Simulation summary

PBE0-D3(BJ)//ωB97X-D3(BJ) run on the gas-phase dissociative electron attachment e⁻ + CrO2Br2 → CrO2Br⁻ + Br (remark: not checked against measurements; the double hybrid and the other functionals disagree) finished: thermochemical threshold energy at 0 K = -1.20 eV
r2SCAN meta-GGA run on Si solute at the Σ5(310)[001] STGB in fcc Cu, minimum-energy interstitial configuration, one solute per 0.81 nm² (remark: this method missed its lab check) finished: segregation energy from a substitutional site in bulk Cu (negative if bound) = -0.14 eV